First-principles data

Hartree-Fock run on ordered Ta₀.₅Nb₀.₅As₀.₅P₀.₅ (Pc, #7) finished: average volume per atom = 17 Å³ per atom